Calculated properties

hexagonal Hf3Mn3Ge2Si [P-62m]; r²SCAN; J_s: 0.65 T; spin polarization of the density of states at the Fermi level: 55 %